DFT results

AlI3(a) → AlI2(a) + I(a) on the Al-terminated (100) face of NiAl by r²SCAN+rVV10//rev-vdW-DF2 (remark: the same calculation in rev-vdW-DF2 missed its lab check; it probably has a faster way to split) → barrier height from the adsorbed reactant to the transition state 0.00 eV, TS energy vs. gas-phase reactant -3.18 eV
C_i near the a-Al2O3/a-InGaZn4O7 interface, a-Al2O3, distance to interface 2 = 2.0 Å, q = +2: bonds to 1 Al + 2 O, q = 0: bonds to 2 Al + 1 O by HSE06 (remark: one site in one model; one charge is only metastable; not converged with the cell's size; this method missed its lab check) → (+1/0) charge transition level above the a-InGaZn4O7 VBM 2.62 eV, (+1/0) charge transition level below the CBM of amorphous InGaZn4O7 -0.15 eV, (+1/0) charge transition level above the a-Al2O3 VBM 2.61 eV, (+1/0) charge transition level below the CBM of amorphous Al2O3 2.83 eV
surface-hydroxylated m-ZrO2(-111) (4.5 OH_br/nm²), surface O atom (bonded to H and Zr, and to Si of the adsorbate; 0.9 Å above the adsorbate-free surface's top heavy atom) beside intact adsorbed SiCl4, surface coverage 0.75 nm⁻² by r²SCAN on r²SCAN+rVV10 geometries (remark: partly dissociated, with a bond stretched by over 18%; a bond of the surface opens) → ground-state Bader charge of O -1.42 e, Bader charge of O with the core hole (hole charge included) -0.93 e
adsorbed Re 5-mer on clean rutile-type TiO2(110), lowest-energy structure found, unreacted with the surface by PBEsol (remark: the same calculation in r2SCAN+rVV10 missed its lab check; depends on the slab's thickness) → energy per atom above the bulk-metal reference 2.73 eV, binding energy per atom relative to free atoms (positive = bound) 6.06 eV, ΔE of fission into supported clusters of size 3 and 2 3.39 eV